Simulation summary

| crystal | system | functional | remark | net spin moment (charge state 0) [μB] | shortest distance across the vacancy, C-C (charge state 0) [Å] | largest Hirshfeld spin of one atom, on C (charge state 0) [μB] |
|---|---|---|---|---|---|---|
| Si vacancy near the SiO2/4H-SiC(11-20) interface | site coordinated to 4 C in the 4H-SiC layer, at a distance of 3.8 Å from interface 1 | HSE06 | one site in one model; the defect moves or rebonds away from this site | 2 | 1.55 | 0.47 |